DFT results

Be4 Cd1 Se8 Zn3 (#1) by HSE06 (remark: doubtful: it includes the strain energy of another functional's geometry) → E_mix (ref. BeZnSe₂ and BeCdSe₂, both Pna21) 5.693 meV per atom